First-principles data

1. In-Zn-O in the amorphous phase (In:Zn at. ratio 1:3), O atom (bonded to 1 In and 3 Zn; 3.54 Å from the defect) at an O vacancy holding two H (charge 0; as two H on metals; the missing O was bonded to 1 In and 3 Zn; nearest metals In at 2.0 Å, Zn at 2.1 Å, Zn at 2.1 Å, Zn at 2.3 Å and In at 3.3 Å): r2SCAN (remark: such values missed their lab check; a learned potential made the glass) ¹⁷O quadrupole coupling constant (C_Q) 2.53 MHz, EFG tensor asymmetry 0.68
2. ferroelectric orthorhombic hafnium oxide, C_O-H_i complex, charge 0, spin 1/2, on the O site with 3 Hf at a mean 2.10 Å, about C1 symmetry, nucleus: Hf with 6 O at 2.04 to 2.22 Å, 1 C at 2.29 Å and 1 H at 2.47 Å, 2.29 Å from the atom with the most spin: HSE06 (remark: this charge is never the stable one; the electron may be partly the host's own) net spin within the atom's Voronoi cell 0.069 electrons, atomic s spin population ρ_s (PAW sphere) 0.003 electrons, N_p↑ − N_p↓ in the atom's PAW sphere 0.008 electrons, atomic d spin population ρ_d (PAW sphere) 0.052 electrons
3. amorphous In-Ga oxide (In:Ga = 2:1), In atom (bonded to 6 O; 3.50 Å from the defect) at an O vacancy (charge +2; the missing O was bonded to 4 In; nearest metals In at 2.2 Å, In at 2.4 Å, In at 2.6 Å, In at 2.7 Å and In at 3.5 Å): HSE06 on r2SCAN geometries (remark: such values missed their lab check, which had only other elements; a learned potential made the glass; the sign means little, as η is near 1) indium-115 quadrupolar coupling C_Q -126 MHz
4. ordered Hf0.5Zr0.5O2 [Pc, No. 7], Ga_Hf-La_Zr complex, polar orthorhombic phase, Hf and Zr in alternate (001) planes, charge -2, atom: O with 1 Ga at 1.88 Å, 1 Zr at 2.05 Å and 1 La at 2.27 Å, 1.9 Å from the defect: HSE06 ΔSCF on r2SCAN geometries (remark: such values missed their lab check) oxygen 1s core-electron binding energy minus its value at the same site in the defect-free lattice -0.65 eV, ΔE_B(O 1s) relative to the perfect-crystal O site average -0.88 eV
5. HCOO(ads) on Ir(100), 1.19 nm² cell: r2SCAN+rVV10//rev-vdW-DF2 (remark: at best metastable in rev-vdW-DF2; a forced packing, past saturation) mean formation energy per adsorbate at 11.8 per nm², referenced to H2O(g), CH4(g) and H2(g) 2.53 eV
6. oxygen interfacial diffusion at the coincidence-lattice interface of Mo(110) against N-terminated WC-type TaN(0001), matched at 15:14 surface cells, rotated by 0.4°, TaN strained by 1.4% and -0.7%: r2SCAN (remark: this method missed its lab check; an idealized interface) ΔE_sub of O relative to the most stable O state there 0.92 eV
7. F at an interstitial site in amorphous In-Ga-Zn oxide (In:Ga:Zn = 2:3:1 at. ratio), mean over sites: DD-PBE0 (remark: a learned potential made the glass; not checked against measurements; a lower hop is often missed; one hop doesn't show how mobile it is) smallest single-hop migration energy barrier for F at charge -1 1.09 eV
8. bare cubic TaN(100), distorted, surface N atom (bonded to 4 Ta, and to Si of the adsorbate; 0.6 Å below the adsorbate-free surface's top heavy atom) beside reacted SiCl2 (split into ClSi (on N and Ta) and Cl (on Ta)), coverage 0.65 per nm²: r2SCAN ΔSCF on r2SCAN+rVV10 geometries (remark: its lab check passed, but had no case like this; the thin slab distorts; the surface is metastable, as it has a lower form; includes a rearrangement of the slab; the slab is probably too thin, so it may be 0.4 eV off; other products may be lower) N 1s core-level binding energy relative to E_F (calibrated against one experimental peak) 396.90 eV, ΔBE(N 1s) vs. the substrate peak -1.52 eV, N 1s XPS shift due to initial-state effects, measured from the substrate's own peak -1.77 eV, final-state contribution to the N 1s core-level shift relative to the substrate peak 0.25 eV